Computed values

Within r2SCAN+rVV10, K2CaZnAs2 (#72) is found to have a dNN(Zn–As) of 2.63 Å, a dNN(Ca–As) of 2.88 Å and a dNN(K–As) of 3.23 Å.